Calculated properties

compound	space group	system	theory	remark	result
interstitial O at the asymmetric 48.9° grain boundary (1 -4 0)/(-10 -2 7) (Σ51) in bcc Mo	-	site ranked 1 of 121 from the most stable by a learned potential, 0.81 solute atoms per nm²	PBEsol + Landauer transport	the same calculation in r2SCAN missed its lab check on pure metals' clean boundaries	segregation-induced change in GB specific resistance 0.044 fΩ m²; area-specific resistance 1.03 fΩ m²; electron reflection coefficient R (mean), (1 -4 0) side incidence 57.3 %; electron reflection coefficient R (mean), (-10 -2 7) side incidence 55.2 %; Landauer–Büttiker conductance per unit area 0.5482 ×10¹⁵ S/m²
clean NiSi(010) (Pnma setting, b the shortest axis)	-	O atom (in OH; bonded to H, and to Si of the surface) of reacted acetic acid (split into C2H3O (on Ni and Si) and OH (on Si)), adsorption density 0.89 nm⁻²	RPBE ΔSCF on r²SCAN+rVV10 geometries	its lab check passed, but had no case like this; the thin slab distorts; the surface is metastable, as it has a lower form; other products may be lower	BE(O 1s) relative to the Fermi edge with single-line experimental calibration 531.33 eV
reaction Rh(cod)(Cp)* → Rh(cod)* + (Cp)* on Rh(111)	-	cod: 1,5-cyclooctadiene	harmonic transition-state theory on RPBE//rev-vdW-DF2	the path may rise further; only an estimate, as no saddle converged; the reactant is unbound in this method, so this means little	log10 of the forward rate coefficient in s⁻¹ at 200 °C 6.5; log10 of the forward rate coefficient in s⁻¹ at 300 °C 7.5; log10 of the forward rate coefficient in s⁻¹ at 400 °C 8.2
RhAl	Pm-3m	B trapped at a vacancy of Rh	r²SCAN+rVV10 on rescaled r²SCAN geometries	not checked against measurements	log10 of the vacancy concentration per host atom required to trap 50% of the B at 100 °C -22.6; log10 of the vacancy concentration per host atom required to trap 50% of the B at 400 °C -13.0; log10 of the vacancy concentration per host atom required to trap 50% of the B at 800 °C -8.6
Al	Fm-3m, cubic	(111) cleavage with In replacing Al atoms at the fracture plane, In coverage 3.63 atoms nm⁻² or 1 per 4 primitive 1×1 cells, no net cell charge, cleavage through a 2.30 Å interlayer gap	DFT-r2SCAN	-	decohesion energy without relaxation at a separation of 0.25 Å beyond the equilibrium interplanar spacing 0.126 J m⁻²; decohesion energy without relaxation at a separation of 0.45 Å beyond the equilibrium interplanar spacing 0.323 J m⁻²; decohesion energy without relaxation at a separation of 0.65 Å beyond the equilibrium interplanar spacing 0.528 J m⁻²; decohesion energy without relaxation at a separation of 0.9 Å beyond the equilibrium interplanar spacing 0.752 J m⁻²; decohesion energy without relaxation at a separation of 1.4 Å beyond the equilibrium interplanar spacing 1.074 J m⁻²; decohesion energy without relaxation at a separation of 2.2 Å beyond the equilibrium interplanar spacing 1.339 J m⁻²
gas-phase reaction CH3NHCHCH2 → CH3NH2 + C2H2	-	-	RPBE//PBE0-D3(BJ)	not checked against measurements	heat of reaction, ΔH, at 298 K 149.4 kJ/mol
extra Bi atom in OSG (SiCOH) with a methyl group on every Si	-	E$_{F}$ − E$_{VBM}$ = E$_{g}$/2	DFT-r2SCAN	not checked against measurements; the glass is a bond-switching model	equilibrium charge state 0.00 e
Rh$_{2}$YSi$_{2}$	I4/mmm, tetragonal	-	DFT-r2SCAN	not checked against measurements	open-sheet share of the Fermi surface area 66 %; fraction of the total Fermi surface area in closed hole pockets 34 %
clean W(110)	-	HfCl4 adsorbed on a full inhibitor layer of trimethoxy(propyl)silane (bound by Si(nPr)(OMe)3 → SiC5H13O2* + CH2O* + ½ H2; 2.0 per nm²), less one molecule per cell,, 1.48 nm² supercell	transition-state theory on optB88-vdW//r²SCAN+rVV10	not checked against measurements; the reference layer relaxed to a lower form; with estimated vibrations	Arrhenius parameter E$_{a}$ of molecular desorption at 250 °C 2.33 eV; log10 k$_{des}$ (k$_{des}$ in s⁻¹) for desorption of the intact molecule at 150 °C -9.4; log10 k$_{des}$ (k$_{des}$ in s⁻¹) for desorption of the intact molecule at 250 °C -4.1; log10 k$_{des}$ (k$_{des}$ in s⁻¹) for desorption of the intact molecule at 350 °C -0.5
atomic Zn adlayer on Ir(111)	-	surface cell area 1.03 nm²	optB88-vdW//rev-vdW-DF2	not checked against measurements; lies above a mixture of thinner and denser layers in rev-vdW-DF2	ΔE$_{ads}$ per adsorbate (mean, 3.9 nm^-2, negative = exothermic) -1.70 eV; ΔE$_{ads}$ per adsorbate (mean, 5.8 nm^-2, negative = exothermic) -1.75 eV; ΔE$_{ads}$ per adsorbate (mean, 7.8 nm^-2, negative = exothermic) -1.75 eV; ΔE$_{ads}$ per adsorbate (mean, 9.7 nm^-2, negative = exothermic) -1.78 eV; ΔE$_{ads}$ per adsorbate (mean, 11.6 nm^-2, negative = exothermic) -1.78 eV; ΔE$_{ads}$ per adsorbate (mean, 13.6 nm^-2, negative = exothermic) -1.81 eV
amorphous mixed oxide of indium, gallium and zinc in the atomic proportions 4:1:1	-	In atom (neighbours O at 2.11, 2.14, 2.17, 2.26, 2.28 and 2.61 Å; nearest metal In at 3.22 Å; 4.19 Å from the defect) at an O vacancy (charge +1; the missing O was bonded to 4 In; nearest metals In at 2.2 Å, In at 2.2 Å, In at 2.3 Å, In at 2.7 Å and In at 3.8 Å)	DFT-r2SCAN	not checked against measurements; a learned potential made the glass; it may ionize in a larger cell; this method's Ga and In couplings were 30 to 70% too small in two measured radicals; the isotropic part lacks core polarization; this form is never the stable one in HSE06	A$_{iso}$(¹¹⁵In) 205 MHz; weakest principal hyperfine coupling to the indium-115 nucleus 204 MHz; ¹¹⁵In hyperfine interaction along the principal axis of second-strongest coupling 204 MHz; A$_{max}$(¹¹⁵In) (hyperfine principal value of largest magnitude) 208 MHz
gas-phase dissociative ionization e⁻ + CoCp(NH3) → CoCp + NH3⁺ + 2 e⁻	-	-	PBE0-D3(BJ)//ωB97X-D3(BJ)	not checked against measurements	thermodynamic threshold energy at 0 K 11.33 eV
the gas-phase ion-pair formation e⁻ + ZrMe(OMe) → ZrMe⁺ + OCH3⁻ + e⁻	-	-	B2GP-PLYP-D3(BJ)//ωB97X-D3(BJ)	not checked against measurements; a ground state's spin is unsure	thermodynamic threshold energy at 0 K 9.68 eV
B2 GaRu	-	crystal structure from r2SCAN	LAK + Boltzmann transport with a constant relaxation time	the same calculation in r2SCAN missed its lab check on Hall coefficients for a constant mean free path	ordinary Hall coefficient R$_{0}$ in the weak-field limit at 295 K (negative for electron-like carriers) 1.40 ×10⁻¹⁰ m³/C
bare Co(0001)	-	reaction EtOH → OEt* + H* (by O-H scission; EtOH = ethanol), 0.84 nm² cell	rev-vdW-DF2//r²SCAN+rVV10	not checked against measurements	final-state energy with products adsorbed, relative to reactants at infinite separation -1.30 eV
layer of atomic nitrogen adsorbed on silicon-terminated C49-TiSi$_{2}$(021) (cell axes ordered a < c < b)	-	surface cell area 1.36 nm²	rev-vdW-DF2	the surface itself rearranges	Φ at 9.6 adsorbates per nm² 4.45 eV; mean Bader partial charge summed over each adsorbate, at 9.6 adsorbates per square nanometer -2.06 e
amorphous HfO$_{2}$ with 6.7 OH groups/nm²	-	Si atom (bonded to O and 3 C) of intact adsorbed SiMe3(OEt), adsorption density 0.84 nm⁻²	r²SCAN ΔSCF on r²SCAN+rVV10 geometries	its lab check passed, but had no case like this; one small patch, and a learned potential made the glass	Si 2p3/2 BE (vs. E$_{vac}$ of the adsorbate-free surface, one-point calibration to experiment) 105.81 eV
alpha-As$_{2}$Te$_{3}$	-	point defect Ga$_{As}$, Wyckoff letter i, multiplicity 4, bonded to 6 Te, mean bond length 2.88 Å	DFT-HSE06	a further charge may be stable; this method missed its lab check	only thermodynamically stable charge state 0.00 e
diamond-cubic Ge	Fd-3m	Co on Ge's site, net spin 0 μB at charge +1 and 1 μB at charge 0	HISS	may be a broken-symmetry spin state; one charge would lose its carrier to a band; this level is far from its measurements; such values missed their lab check	Franck–Condon shift d$_{FC}$ in charge state +1, from the geometry of charge state 0 0.05 eV; S$_{HR}$ in charge state +1, from the geometry of charge state 0 2.4; effective phonon energy ħΩ in charge state +1, along the +1/0 configuration coordinate 19 meV; Franck–Condon shift d$_{FC}$ in charge state 0, from the geometry of charge state +1 0.05 eV; S$_{HR}$ in charge state 0, from the geometry of charge state +1 2.5; effective phonon energy ħΩ in charge state 0, along the +1/0 configuration coordinate 20 meV
GaP	F-43m, cubic	(111) coherent twin boundary, rotation twin, stretched equally by 2% along both in-plane directions	HSE06 on r²SCAN geometries	-	fault-induced potential step ΔV (electron potential energy), crossing towards the cation face 0.006 eV
rutile TiO$_{2}$	-	point defect Zn$_{Ti}$, charge -2, atom: Ti with 6 O at 1.88 to 2.00 Å, 2.9 Å from the defect	r²SCAN ΔSCF	such values missed their lab check, which had only other elements	Ti 2p core-level shift relative to the perfect crystal -0.18 eV; Ti 2p initial-state CLS vs. defect-free bulk -0.19 eV; final-state contribution to the Ti 2p core-level shift relative to the perfect crystal 0.01 eV
gas-phase dissociative ionization e⁻ + WMe4 → WMe3⁺ + CH3 + 2 e⁻	-	-	ωB97M-V//ωB97X-D3(BJ)	not checked against measurements; a ground state's spin is unsure	thermodynamic threshold energy at 0 K 9.92 eV
P diffusion into the Ru(0001) surface	-	1.7 P atoms/nm², from its most stable site on the surface to that 2.15 to 4.3 Å deep	rev-vdW-DF2	not checked against measurements; the highest saddle was missed, so the barrier is only a lower bound; the saddle leads to a state with a displaced host atom	attempt frequency ν$_{0}$ (T = 300 °C) 4.4e+12 s⁻¹
amorphous In-Ga-Zn oxide (In:Ga:Zn = 1:1:2)	-	Zn atom (bonded to 4 O; 3.89 Å from the defect) at interstitial H (charge -1; as H on metal; nearest metals Ga at 1.6 Å, Zn at 2.1 Å, Ga at 2.6 Å, Zn at 2.7 Å and Ga at 3.1 Å)	DFT-r2SCAN	not checked against measurements; a learned potential made the glass; usually not the lowest form at this charge; without the cell's charged background, about 0.2 eV higher per unit of positive charge; with the core hole its sign may differ	Zn 1s BE shift (initial state only) vs. mean Zn BE of the defect-free film -0.12 eV; Zn 1s binding energy shift without final-state effects, relative to the same atom in the absence of the defect -0.03 eV
amorphous InGaZnO$_{4}$ with a low mass density of 5.53 g cm⁻³	-	Zn atom (bonded to 4 O at 1.96 to 2.09 Å), melt-quench model no. 7, without defects	LAK on r²SCAN geometries	such values missed their lab check; a learned potential made the glass	C_Q(⁶⁷Zn) -26.8 MHz
the gas-phase dissociation WF4Cl2 → WF3Cl2 + F	-	-	PBE0-D3(BJ)//ωB97X-D3(BJ)	not checked against measurements	bond strength (BDE, 0 K) 4.31 eV
AlAuLu	P-62m, hexagonal	crystal structure from r2SCAN	r²SCAN + spin-orbit coupling + Boltzmann transport with a constant mean free path	the same calculation in r2SCAN missed its lab check; so anisotropic that a polycrystal's value can lie far from the mean	low-field Hall coefficient R$_{0}$ for H ∥ a at T = 295 K 1.24 ×10⁻¹⁰ m³/C; low-field ordinary Hall coefficient R$_{H}$ at 295 K for B ∥ c 10.6 ×10⁻¹⁰ m³/C; direction-averaged initial slope dρ_H/dB of the ordinary Hall resistivity at 295 K (negative if electron-like) 4.35 ×10⁻¹⁰ m³/C
lone manganese atom on a free-standing one-layer 1T-TiS$_{2}$ membrane with one missing S atom in the top face	-	adatom arriving from the upper side, at its relaxed position, 47-atom periodic layer	r²SCAN+rVV10	-	work function of the atom-bearing side 5.02 eV
am-Ga$_{2}$O$_{3}$	-	O atom (bonded to 3 Ga; 3.46 Å from the defect) at an O vacancy (charge 0; the missing O was bonded to 3 Ga; nearest metals Ga at 1.2 Å, Ga at 1.9 Å, Ga at 2.5 Å, Ga at 3.3 Å and Ga at 3.4 Å)	LAK on r²SCAN geometries	such values missed their lab check; a learned potential made the glass; includes a lasting rearrangement of the glass	¹⁷O quadrupolar coupling constant C_Q 5.87 MHz
gas-phase DI channel e⁻ + InHI → 2e⁻ + InH⁺ + I	-	-	CCSD(T)//ωB97X-D3(BJ)	not checked against measurements	thermodynamic threshold energy at 0 K 9.54 eV
Cu substituting for Al at the Σ3 (111)[1-10] symmetric tilt grain boundary in CsCl-type NiAl	-	one solute atom per 0.57 nm²	RPBE	not checked against measurements	Rice-Wang embrittlement energy per solute atom, signed negative for embrittlers and positive for cohesion enhancers, solute at its lowest-energy site on either fracture surface -0.25 eV
Ir on Ti's site in amorphous TiSi	-	mean over sites	RPBE on r²SCAN geometries	not checked against measurements; a learned potential made the glass; some hops differ from the host atom's; sites were chosen for an easy hop of the host's atom	E$_{b}$(solute–V_Ti), neighbouring pair, positive for attraction -0.15 eV; relative activation energy for vacancy hopping vs Ti (barrier difference less binding) 0.04 eV